DFT results

crystal; symmetry; method; enthalpy of formation [eV/atom]
NbCo2Ti; Fm-3m; PBEsol; -0.2